Calculated properties

crystal, case, theory, remark, bond length C-H [Å], bond length C-C [Å], height above the adsorbate-free surface's top heavy atom [Å]
α-cristobalite SiO2(101) slab with single (Q3) silanols at a coverage of 4.9 nm⁻², "C atom (bonded to 3 H and C; one of 8 alike) of intact adsorbed Zr(OiPr)4, coverage 0.61 per nm²", r²SCAN+rVV10, "at best metastable, as a reacted form is lower", 1.09, 1.52, 5.9